wurtzite ZnO (P63mc), Co on Zn's site, charge +1, 4 unpaired electrons, no free-carrier scattering, 1e20 defects/cm³ / r2SCAN + T-matrix and Boltzmann transport (remark: this method missed its lab check on dopants that give free carriers; the defect's scattering is probably a little low; leaves out scattering by the defect's spin or reorientation; the change in the bonds probably reaches beyond the atoms calculated; the longest shear waves are probably too slow) / mode-averaged phonon-defect scattering rate at ν = 0.5 THz 0.0077 ns⁻¹ / mode-averaged phonon-defect scattering rate at ν = 1 THz 0.097 ns⁻¹